Within DFT (r2SCAN), monoclinic Fe₄Ni₅Pt (C2/m, No. 12) is found to have an average volume of iron atoms by Bader partitioning of 10.5 Å³, an average volume of nickel atoms by Bader partitioning of 11.4 Å³ and an average volume of platinum atoms by Bader partitioning of 17.6 Å³.
orthorhombic PrPt (Pnma, No. 62) was studied in DFT (r2SCAN), where its average volume of praseodymium atoms by Bader partitioning equals 20.6 Å³ and its average volume of platinum atoms by Bader partitioning equals 28.6 Å³.
BaLa5Bi6 (C2/m) was studied in r2SCAN+rVV10, where its average volume of barium atoms by Bader partitioning equals 28.6 Å³, its average volume of lanthanum atoms by Bader partitioning equals 25.7 Å³ and its average volume of bismuth atoms by Bader partitioning equals 49.0 Å³.
Nb3Cr3N (Fd-3m) was studied in DFT (r2SCAN), where its average volume of niobium atoms by Bader partitioning equals 14.6 Å³, its average volume of chromium atoms by Bader partitioning equals 13.4 Å³ and its average volume of nitrogen atoms by Bader partitioning equals 10.0 Å³.